Calculated properties

## ruthenium aluminide [Pm-3m], zinc atoms randomly occupying ruthenium lattice sites, defect-to-lattice-site ratio 6.1:100, corresponding to 12% of the ruthenium positions
PBEsol results
typical distance from Zn to the nearest Zn: 3.86 Å
typical distance from Zn to the nearest Ru: 2.83 Å
typical distance from Zn to the nearest Al: 2.61 Å
typical distance from Ru to the nearest Ru: 2.96 Å
typical distance from Ru to the nearest Al: 2.51 Å
typical distance from Al to the nearest Al: 2.87 Å

## adsorbed Si<sub>3</sub>H<sub>8</sub> → adsorbed SiH<sub>3</sub>SiHSiH<sub>3</sub> + adsorbed H on Ni/Si-terminated NiSi(111) bearing 1.3 iPr-amd ligands per nm², 1.54 nm² cell, iPr-amd: N,N'-diisopropylacetamidinate
harmonic transition-state theory on rev-vdW-DF2 results
remark: this method missed its lab check on clean surfaces' barriers; an adsorbed state may be short-lived; a lower path, on which other bonds change too, may exist
log10 of the backward rate constant in s⁻¹ (300 °C, per site at unit coverages): -0.6